Relaxed structures from a DFT study of perovskite PbTiO3; (111) film at -2% biaxial strain

They can include metastable forms, forms that only their symmetry keeps from distorting, and reference structures, such as a clean host or a free molecule. Many lattices were held, and may come from another functional. Learned potentials proposed many of the starting structures, and made any amorphous part.

A crystal, started in the perovskite structure (12 O, 4 Pb and 4 Ti atoms), relaxed in PBEsol while clamped as a (111) film:
20
Lattice="3.8775 3.9936 0.1189 3.911 -3.911 0 0.0335 -0.0827 -7.9408" pbc="T T T"
Pb 3.951 -3.849 -7.739
Pb 3.934 0.103 -7.679
O 3.885 -2.096 -6.02
O 1.92 -0.106 -6.01
O 5.814 -0.064 -5.95
O 3.869 1.856 -5.96
Ti 1.966 -1.948 -5.847
Ti 5.86 -1.906 -5.788
O 1.906 1.868 -3.965
O 5.8 1.909 -3.906
Pb 3.934 -3.808 -3.768
Pb 3.918 0.145 -3.709
O 3.869 -2.055 -2.049
O 1.903 -0.064 -2.039
O 5.798 -0.023 -1.98
O 3.852 1.897 -1.99
Ti 1.949 -1.906 -1.877
Ti 5.844 -1.865 -1.818
O 1.889 1.909 0.005
O 5.783 1.951 0.065

A crystal, started in the perovskite structure (PbTiO3), relaxed in r2SCAN+rVV10 while clamped as a (111) film:
{"group": "Cm", "cell": {"a": 5.559, "b": 5.524, "c": 3.981, "beta": 91.77}, "sites": [["O", "2a", 0.013, 0.5, 0.9846], ["O", "4b", 0.2624, 0.2527, 0.4751], ["Pb", "2a", 0.4802, 0.5, 0.0561], ["Ti", "2a", 0.4911, 0, 0.5296]]}

A crystal, started in the perovskite structure (PbTiO3), relaxed in LDA while clamped as a (111) film:
{"group": "Cm", "cell": {"a": 5.55, "b": 5.437, "c": 3.894, "beta": 91.85}, "sites": [["O", "2a", 0.0187, 0.5, 0.9936], ["O", "4b", 0.265, 0.2543, 0.484], ["Pb", "2a", 0.4723, 0.5, 0.0385], ["Ti", "2a", 0.4881, 0, 0.5204]]}
